Calculated properties

Compound & Symmetry & Method & Remark & E_form [eV per atom] & observed \\
\hline
Sb2GaP2As & P3m1 & PBEsol & - & 0.1 & - \\
MoSi₆W₂ & C2/m, #12 & LAK & doubtful: it includes the strain energy of another functional's geometry & -0.3 & - \\
wurtzite zinc monoselenide & - & r2SCAN+rVV10 & - & -0.8 & ZnSe (F-43m): formation enthalpy -163 kJ/mol \\
F₃FeOTl & P2₁, #4 & PBE+U & - & -2.0 & - \\